Sc4In3N7 (space group Imm2), neutral V_N defect (site 1 of 7), 28-atom cell, from the pure elements
functional: PET-OMat-S (machine-learned potential)
formation energy: 1.82 eV

NiSe2, neutral Se-on-Ni antisite in a sheet, 36-atom cell, Se-rich
functional: r²SCAN+SOC
remark: doubtful: it includes the strain energy of another functional's geometry
formation energy: 1.01 eV

Ti4GeC2P (space group P-6m2), neutral Ti vacancy (site 1 of 2), 32-atom cell, from the pure elements
functional: PET-OMat-S (machine-learned potential)
formation energy: 5.16 eV

GaAlO3 (space group Cm), neutral V_Al defect (site 3 of 3), 30-atom cell, from the pure elements
functional: r²SCAN+D4
formation energy: 12.46 eV

W2Mo2S5Te3 (space group Pm), neutral W_Mo defect (next to 4 S and 2 Te), 24-atom cell, from the pure elements
functional: LDA
remark: doubtful: it includes the strain energy of another functional's geometry
formation energy: 0.35 eV

SnSi7Ge8 (space group Amm2), neutral Si vacancy (site 3 of 4), 48-atom cell, from the pure elements
functional: HSE06
remark: doubtful: it includes the strain energy of another functional's geometry
formation energy: 3.74 eV

AgRhGeS4 (space group Imma), neutral S_Ge defect, 28-atom cell, from the pure elements
functional: vdW-DF3-opt2
formation energy: 2.24 eV

Al8PAs5Sb2 (space group Cm), neutral V_Al defect (site 5 of 8), 32-atom cell, from the pure elements
functional: BEEF-vdW
remark: doubtful: it includes the strain energy of another functional's geometry
formation energy: 2.24 eV